tetragonal RhGa<sub>3</sub> intermetallic (No. 136), (111) surface
functional: r²SCAN
vacuum work function: 4.5 eV

(110)-oriented tetragonal tantalum tungsten silicide TaW<sub>2</sub>Si<sub>5</sub> surface (No. 123)
functional: r²SCAN
vacuum work function: 4.3 eV

cubic WMo<sub>2</sub>Re intermetallic (No. 225), (211) surface
functional: r²SCAN
vacuum work function: 4.3 eV

(110)-oriented L10 CuNi surface
functional: r²SCAN
vacuum work function: 4.8 eV

(001)-oriented orthorhombic yttrium tungsten carbide YWC<sub>2</sub> surface (No. 62)
functional: r²SCAN
vacuum work function: 4.4 eV

RhCuSi (Pnma), (101) surface
functional: r²SCAN
vacuum work function: 4.8 eV

TiW3 (R-3m), (10-10) surface
functional: r²SCAN
vacuum work function: 4.1 eV

(10-13)-oriented hexagonal lithium yttrium silicide LiYSi surface (No. 194)
functional: GGA-PBEsol
vacuum work function: 3.0 eV

(11-23)-oriented rhombohedral iridium silicide Ir<sub>3</sub>Si<sub>2</sub> surface (No. 167)
functional: r²SCAN
vacuum work function: 5.0 eV

hexagonal PdHg intermetallic (No. 194), (20-21) surface
functional: r²SCAN
vacuum work function: 4.6 eV

(110)-oriented orthorhombic titanium nickel phosphide TiNiP surface (No. 62), ISPIN = 1
functional: r²SCAN
vacuum work function: 4.3 eV

orthorhombic CsAu<sub>4</sub> intermetallic (No. 69), (001) surface
functional: r²SCAN+rVV10
vacuum work function: 1.5 eV

tetragonal Ti<sub>2</sub>Nb<sub>3</sub>Cu<sub>2</sub> intermetallic (No. 139), (110) surface
functional: r²SCAN
vacuum work function: 4.5 eV

(221)-oriented cubic niobium aluminum antimonide Nb<sub>6</sub>AlSb surface (No. 200)
functional: GGA-PBEsol
vacuum work function: 3.9 eV

(11-26)-oriented rhombohedral nickel carbide Ni<sub>3</sub>C surface (No. 167), ISPIN = 1
functional: r²SCAN
vacuum work function: 4.8 eV

YW4C4 (I4/m), (231) surface
functional: r²SCAN
vacuum work function: 4.0 eV